Simulation summary

[HSE06-D3(BJ) on r²SCAN+rVV10 geometries] single PtSe2 sheet on a polar monolayer Ga2Se3 substrate of the α-In2Se3 structure type, 1×1 on 1×1 unit cells, mismatch taken up by the polar layer, its dipole directed away from PtSe2, which is on the side with sixfold coordination (remark: not checked against measurements): out-of-plane electrostatic potential difference Δφ, vacuum above minus below = -1.498 V
[LDA + Landauer transport] substitutional Mn on Al sites at the θ-CuAl2 (101)[010] symmetric tilt boundary, segregant areal density 4.34 nm^-2 (remark: the same calculation in r2SCAN missed its lab check on pure metals' clean boundaries; a lower structure of the clean boundary exists; what a magnetic solute adds depends strongly on the functional; may not be converged): excess specific resistance relative to the clean boundary = 0.317 fΩ m², specific resistance = 0.945 fΩ m², mean electron reflectance = 49.2 %, specific Landauer conductance (per unit area) = 0.5214 ×10¹⁵ S/m²
[LAK on r²SCAN geometries] In-Ga-Zn oxide (amorphous, 4:1:1 metal atomic ratio), In atom (neighbours O at 2.10, 2.12, 2.14, 2.22, 2.26 and 2.28 Å; nearest metal Ga at 2.93 Å; 4.94 Å from the defect) at an O vacancy (charge +1; the missing O was bonded to 3 In and 1 Zn; nearest metals In at 2.0 Å, In at 2.3 Å, Zn at 2.4 Å, In at 2.4 Å and Zn at 3.2 Å) (remark: not checked against measurements; a learned potential made the glass; it may ionize in a larger cell; the isotropic part lacks core polarization; this form is never the stable one in HSE06): ¹¹⁵In hyperfine tensor average (A_xx + A_yy + A_zz)/3 = 85.0 MHz, ¹¹⁵In hyperfine interaction along the principal axis of weakest coupling = 82.0 MHz, ¹¹⁵In hyperfine coupling tensor principal component (intermediate in magnitude) = 82.0 MHz, ¹¹⁵In A-tensor principal value (largest by absolute value) = 89.0 MHz
[r²SCAN] Ga2O3 in the amorphous state, Ga atom (bonded to 5 O; 3.25 Å from the defect) at an O vacancy (charge 0; the missing O was bonded to 3 Ga; nearest metals Ga at 1.5 Å, Ga at 1.7 Å, Ga at 2.2 Å, Ga at 3.3 Å and Ga at 3.5 Å) (remark: not checked against measurements; a learned potential made the glass; with the core hole its sign may differ): Ga 1s XPS binding energy shift (initial-state approximation) referenced to the mean of all Ga sites in the defect-free film = 0.18 eV, initial-state ΔBE(Ga 1s) vs. the same atom without the defect = 0.10 eV
[ωB97M-V/SMD//B3LYP-D4] reaction of Si(OH)F2-H with F⁻ in water that breaks the Si–H bond, 1 M etchant, 3 more waters treated explicitly, associative channel (remark: this method missed its lab check): free energy of the pre-reaction complex with respect to the isolated reactants at 25 °C = 15.3 kJ/mol, Gibbs energy of the addition intermediate at 25 °C measured from the isolated reactants = -13.6 kJ/mol, Gibbs energy of the second transition state relative to the separated reactants (Si-O forms, Si-H breaks and 3 H transfers, 25 °C) = 84.9 kJ/mol, relative Gibbs energy of the post-reaction complex (25 °C, separated reactants as zero) = -101.2 kJ/mol
[RPBE//rev-vdW-DF2] cyclo-CCHCH(O)CH2CH2CH adsorbed on Ru(0001) (remark: the same calculation in rev-vdW-DF2 missed its lab check): formation energy referenced to gas-phase H2O, CH4 and H2 = 7.59 eV
[r²SCAN] In-Ga-Zn oxide (amorphous, 3:1:1 metal atomic ratio), O atom (bonded to 2 In, 1 Ga and 1 Zn; 3.55 Å from the defect) at an O vacancy (charge +2; the missing O was bonded to 2 In and 2 Zn; nearest metals Zn at 2.2 Å, Zn at 2.7 Å, In at 2.9 Å, Ga at 3.1 Å and Ga at 3.1 Å) (remark: not checked against measurements; a learned potential made the glass; without the cell's charged background, about 0.2 eV higher per unit of positive charge; with the core hole its sign may differ): O 1s XPS binding energy shift (initial-state approximation) referenced to the mean of all O sites in the defect-free film = 0.52 eV, initial-state ΔBE(O 1s) vs. the same atom without the defect = 0.32 eV
[GGA-PBEsol] Ir_3 on clean InP(110), energetically lowest form found, including reactive binding to the surface (remark: the same calculation in r2SCAN+rVV10 missed its lab check; an atom lies within the surface; may include a change of the surface itself; it reacts with the surface, and a lower structure may well be missing): energy released per atom when isolated adatoms aggregate into the cluster (positive if exothermic) = 1.42 eV
[r²SCAN] InGaZnO4 (IGZO) (space group P2/m), Ag_Ga, Ga and Zn ordered in rows, charge -2, atom: O with 1 Ga at 1.81 Å, 2 Zn at 1.90 to 2.05 Å and 1 Ag at 2.29 Å, 2.3 Å from the defect: QTAIM atomic charge of O in the ground state = -1.27 e, O Bader charge variation ΔQ with respect to the perfect lattice = 0.03 e
[PBE0-D3(BJ)//ωB97X-D3(BJ)] dissociative attachment process e + GeF3Cl → F⁻ + GeF2Cl in the gas phase (remark: not checked against measurements): thermochemical threshold E_th(0 K) = 1.82 eV
[LDA] perovskite-phase BaSnO3, film orientation: (110), biaxial strain: 0%, SG: C2/m, axes: pseudocubic, a ≤ b (remark: not checked against measurements; its symmetry isn't settled): a-axis lattice constant = 4.083 Å, unit-cell dimension b = 4.088 Å, cell length c = 4.085 Å, volume per formula unit = 68.18 Å^3, average inter-octahedral bond angle at the shared anions = 176.3 degrees
[B2GP-PLYP-D3(BJ)//ωB97X-D3(BJ)] electron-impact cracking of RhOBr gas to RhBr⁺ + O + 2e⁻ (remark: not checked against measurements): thermochemical threshold E_th(0 K) = 12.78 eV
[rev-vdW-DF2 in Quantum ESPRESSO on VASP's geometries] bilayer of α-In2Se3 (fourfold side up) on α-In2Se3 (fourfold side down) midway between AbBcA BaCcB and AbBcA CbAaC stacking, registry given bottom first, anions in caps (remark: not checked against measurements; a layer's own planes slip at some shifts, so it may keep its form only by symmetry; sensitive to the choice of valence shells): stacking energy with respect to AbBcA BaCcB = 20.96 meV per unit cell
[ωB97X-D3(BJ)] gaseous Mo(allyl)3, name: tris(allyl)molybdenum: smallest molybdenum–carbon internuclear separation (central atom to ligand) = 2.186 Å, maximum Mo–C distance (central atom to ligand) = 2.320 Å, smallest allyl-Mo-allyl angle = 103 degrees, largest allyl-Mo-allyl angle = 142 degrees
[LAK ΔSCF on r²SCAN geometries] amorphous In-Zn mixed oxide with a molar In-to-Zn ratio of 1:1, O atom (of those within 4 Å) whose 1s level changes most at interstitial H (charge -1) (remark: not checked against measurements; a learned potential made the glass; without the cell's charged background, about 0.2 eV higher per unit of positive charge; some sites may ionize in a larger cell; some sites include a lasting rearrangement of the glass; most sites probably have a lower form): mean O 1s core-level binding-energy shift over 16 sites (relative to the O mean in the defect-free film) = -0.41 eV, lowest of 16 site-resolved oxygen 1s binding-energy shifts, with the oxygen mean in the defect-free film taken as zero = -1.13 eV, E_b(O 1s, highest of 16 sites) − E_b(O 1s, defect-free film mean) = 0.16 eV, mean core-level binding-energy shift ΔE_B of O 1s (3 sites bonded to 2 In and 1 Zn, zero at the O average of the defect-free film) = -0.39 eV, mean core-level binding-energy shift ΔE_B of O 1s (4 sites bonded to 2 In and 2 Zn, zero at the O average of the defect-free film) = -0.38 eV, mean core-level binding-energy shift ΔE_B of O 1s (3 sites bonded to 3 In and 1 Zn, zero at the O average of the defect-free film) = -0.52 eV
[HSE06-D3(BJ)//r²SCAN+rVV10] low-cristobalite SiO2(101) carrying 4.9 single (Q³) SiOH groups per 100 Å², reaction O-H* + TiF4 → O-TiF3* + HF (first ligand exchange), periodic cell with a 1.63 nm² cross section: calculated E_LUMO − E_HOMO of the thin slab before the step (surface states counted) = 7.75 eV, highest occupied level of the slab relative to the vacuum level before the reaction = -9.19 eV, vacuum-referenced LUMO level of the slab prior to the reaction = -1.44 eV, calculated E_gap (thin slab, incl. surface states, TS) = 6.13 eV, calculated gap between the highest occupied and lowest unoccupied levels of the reacted thin slab (surface states included, any gaseous product removed) = 5.88 eV, vacuum-aligned highest occupied eigenvalue of the slab in the final state without any gas-phase product = -9.33 eV